Calculated properties

- trigonal CuNi2Ba2 (space group P-3m1): r²SCAN elastic modulus 28 GPa
- tetragonal Ag7Y2O2Br7Cl2 (space group I4/mmm): r²SCAN elastic modulus 37 GPa
- hexagonal Sc7B10S2 (space group P-6m2): r²SCAN elastic modulus 369 GPa
- ilmenite-type CuVO3 (space group R-3): r2SCAN+U elastic modulus 103 GPa